According to rVV10, a neutral vacant tungsten site in NbWSe4 in P-6m2, no. 187 (24-atom cell) (remark: doubtful) has a DOS near EF (about ±0.4 eV) of 0.753 states/eV per atom.